DFT results

Task: estimate the r2SCAN result for Mg substituting for Sc at the Σ5 (310)[001] symmetric tilt grain boundary in L12 Al3Sc (0.95 solute atoms per nm²).
Answer: shortest magnesium-aluminum distance 2.93 Å, shortest magnesium-scandium distance 3.29 Å and segregation-induced normal expansion of the grain boundary, relative to the undecorated boundary -0.03 Å